{"compound": "delafossite PdCoO2", "space_group": "R-3m", "system": "Be substituting for Co, 1 in 7", "method": "DFT (LDA)", "density of states within about 0.4 eV of the Fermi level [states/eV per atom]": 0.584}
{"compound": "monoclinic Ca3LaO12Ti4", "space_group": "Pm", "system": "Sc_Ti (site 2 of 2), 1/8 substitution", "method": "r2SCAN+D3(BJ)-ATM", "density of states within about 0.4 eV of the Fermi level [states/eV per atom]": 0.148}
{"compound": "V2AlC MAX phase", "space_group": "P63/mmc", "system": "Mo substituting for Al, 1 in 8", "method": "r2SCAN+rVV10", "density of states within about 0.4 eV of the Fermi level [states/eV per atom]": 0.552}
{"compound": "TaMoS4", "space_group": "P-6m2", "method": "DFT (LDA)", "density of states within about 0.4 eV of the Fermi level [states/eV per atom]": 0.348}